DFT results

At the B3LYP-D4/C-PCM with 12 explicit outer waters level, the aqueous species Sn(OH)3⁻ (TPY-3 geometry, singlet spin state) shows a mean Sn–O(hydroxo) distance of 2.138 Å, an average number of HBs donated to the outer solvating waters of 2.7 and a mean number of HOH···solute hydrogen bonds from the outer waters of 6.